First-principles data

Crystal, Symmetry, Case, Method, Voronoi atomic spin population ρ [electrons], Site-projected net spin of s character (PAW sphere) [electrons], net p-electron spin within the atom's projector augmented-wave sphere [electrons], d-orbital spin population in the atom's PAW sphere [electrons]
diamond cubic Si, Fd-3m, "Pt on Si's site next to interstitial C, charge +1, spin 1/2, about Cs symmetry, nucleus: Si with 4 Si at 2.34 to 2.36 Å, 3.19 Å from the atom with the most spin, mean of 2 alike", DFT-HSE06, 0.034, 0.004, 0.012, 0.001